Simulation summary

MgZn2TeO6 in #15, absolute temperature 600 K / DFT-r2SCAN / upper cut-off frequency enclosing 50% of the integrated spectral thermal conductivity κ(ω): 50 cm⁻¹ / upper cut-off frequency enclosing 90% of the integrated spectral thermal conductivity κ(ω): 185 cm⁻¹